Simulation summary

According to DFT-HSE06, IrPtSn4 intermetallic (space group P4/mmm, tetragonal) (remark: doubtful) has an energy of mixing ΔE_mix (reference states: PtSn2 and IrSn2, both in space group Fm-3m) of -36.59 meV atom⁻¹.